DFT results

[r²SCAN+rVV10] Cd1 In1 [R-3m, #166]: formation energy from the elements = 0.02 eV atom⁻¹
[PBEsol against the same mixture relaxed again] N1 O1 Ti3 [R-3, #148], compare: mixture: ΔE vs. competing-phase mixture (PBEsol) = 25 meV atom⁻¹